Computed values

[r2SCAN+rVV10 with independent particles and HSE06's gap, at 200 nm] B2O3 (C2), gap: HSE06, wavelength: 200, thickness: 500: real part of the refractive index at 200 nm (provided the direct gap exceeds the photon energy) = 1.61, refractive-index anisotropy Δn at 200 nm (when below the direct energy gap) = 0.116